Simulation summary

V_N–Hᵢ in wurtzite AlN (defect charge 0, Cs point symmetry) was studied in PBEsol at r2SCAN's lattice, where its mean H–Al distance (defect H to 2 Al neighbours) equals 1.653 Å.